crystal, symmetry, case, method, remark, result
Y₃N₂S, P3̄m1, -, "r²SCAN, from the optical spectrum", -, intraband plasma frequency 3.66 eV
HfNiSi, Pnma, -, r²SCAN, -, mass per unit volume 10.18 g/cc; E_compound − E_competing phases -44 meV/atom; E_coh 6.14 eV per atom; electronic density of states at the Fermi level N(E_F) 0.12 per eV per atom
Pb₃Bi₂Te₆, P3₁12, -, r²SCAN+rVV10, -, bulk elastic modulus 33 GPa
cubic boron arsenide, F4̄3m, -, HSE06+D3, -, static k value 9
Ag(C₃H₄N₂)₂(BF₄), P1̄, -, HSE, -, calculated band gap E_g 4.8 eV
Sc₃Zr₃TaN₈, C2/m, -, r²SCAN, -, "minimum plasma frequency over polarization directions 4.43 eV; ω_p,mid/ω_p,max (principal values) 0.95; solar absorptance of a flat surface 56 %; visible light transmittance of a film 10 nm thick 84 %; plasmonic quality factor −ε_1/ε_2 at 633 nm 0.00; reflectivity at 633 nm 8 %"
ZnSb₂, P4₁2₁2, -, HSEsol, -, atomic volume 30 Å³ per atom
AgIn₂AsTe₂, I4̄m2, (001) slab, r²SCAN+rVV10, may be polar, surface energy per unit area 0.9 J m⁻²
Pt2SeS, P-4m2, -, HSE, -, net spin moment 0.0 μB per atom
Be3PdTe4, P-4m2, -, HSE, -, calculated minimum direct band gap 1.79 eV
KMgBi, P4/nmm, -, r²SCAN+rVV10, -, atomic volume 33 Å³ per atom
Ca10V6O25, P-6, -, r²SCAN+U, -, atomic volume 14 Å³ per atom
TiSeS, R3m, (01-12) surface, r²SCAN+rVV10, may be polar, surface energy per unit area 0.6 J m⁻²
YbMg₅Pd, Cmcm, -, r²SCAN, -, atomic volume 22 Å³ per atom
V₂OF₉, Cm, -, r²SCAN+U+rVV10, -, atomic volume 13 Å³ per atom
ZnGaON, P3m1, -, HSEsol, -, net spin moment 0.0 μB per atom